Calculated properties

With PBEsol on HSE06 geometries, we obtain for Mg on B's site in BN in F-43m (charge +1, spin 1, about C3v symmetry, nucleus: B with 4 N at 1.53 to 1.57 Å, 1.53 Å from the atom with the most spin, mean of 6 alike) (remark: probably depends on the cell's size) an isotropic ¹¹B hyperfine coupling constant of -3.55 MHz, a b(¹¹B) (A∥ = a + 2b) of 0.49 MHz, a CQ(¹¹B) of -0.31 MHz and a spin-up minus spin-down electron count in the atom's Voronoi cell of 0.003 electrons. Calculations on B on Si's site next to interstitial H in HfSiO4 in I41/amd (charge -1, spin 1/2, about C1 symmetry, nucleus: B with 3 O at 1.44 to 1.48 Å, part of the defect and with the most spin) with r²SCAN on HSE06 geometries (remark: this charge is never the stable one; in a test radical the isotropic part was over 25% off the all-electron value) yield an isotropic ¹¹B hyperfine coupling constant of 246 MHz and a b(¹¹B) (A∥ = a + 2b) of 29.4 MHz. With PBEsol on HSE06 geometries, we obtain for B on C's site next to N on C's site in C in Fd-3m (charge -1, spin 1/2, about Cs symmetry, nucleus: B with 1 N at 1.52 Å and 3 C at 1.57 to 1.59 Å, part of the defect, 2.73 Å from the atom with the most spin) an isotropic ¹¹B hyperfine coupling constant of -0.86 MHz, a b(¹¹B) (A∥ = a + 2b) of 1.31 MHz, a CQ(¹¹B) of 1.09 MHz and a spin-up minus spin-down electron count in the atom's Voronoi cell of 0.002 electrons. Calculations on B on Ga's site next to Ga on As's site in zinc-blende GaAs in F-43m (charge +1, spin 1/2, about Cs symmetry, nucleus: B with 1 Ga at 2.09 Å and 3 As at 2.14 to 2.16 Å, part of the defect, 2.09 Å from the atom with the most spin) with r²SCAN on HSE06 geometries (remark: probably depends on the cell's size; in a test radical the isotropic part was over 25% off the all-electron value) yield an isotropic ¹¹B hyperfine coupling constant of -9.66 MHz and a b(¹¹B) (A∥ = a + 2b) of -0.33 MHz.